Computed values

DD-PBE0 on HSE06 geometries gives a Si-site vacancy neighboring interstitial F in 4H-SiC (space group P6_3mc, No. 186) (4H polytype, charge 0, spin 3/2, on the hexagonal site of Si, about Cs symmetry, nucleus: C with 3 Si at 1.83 to 1.84 Å, with the most spin, mean of 3 alike) (remark: a state with opposed spins is lower; not HSE06's ground state) an isotropic HFCC for ¹³C of 32.2 MHz, a dipolar part of the ¹³C hyperfine interaction, (A∥ − A_iso)/2 of 21.9 MHz and a Voronoi spin population of the atom of 0.723 electrons.
r2SCAN on HSE06 geometries predicts that Cu at a substitutional site in diamond (C) (charge +1, spin 1, about C3v symmetry, nucleus: C with 3 C at 1.49 to 1.52 Å and 1 Cu at 1.79 Å, 1.79 Å from the atom with the most spin, mean of 3 alike) (remark: in a test radical the isotropic part was over 25% off the all-electron value) has an isotropic HFCC for ¹³C of 34.9 MHz and a dipolar part of the ¹³C hyperfine interaction, (A∥ − A_iso)/2 of 21.7 MHz.